DFT results

Al2PSb (space group R3m), at 2 GPa | PBE+D3 (remark: without LO-TO splitting) | highest phonon wavenumber at q = 0 (without LO–TO splitting) 427 cm⁻¹
Fe3Ge (space group Pm-3m) | DFT-PBE | density 8.287 g/cm³ | average nearest-neighbor distance 2.572 Å | unit cell dimension a 3.637 Å | Ge-site bond length averaged over the 12 nearest neighbours 2.572 Å [experimental value: a = 3.66 Å (cubic L1_2 (ε1))]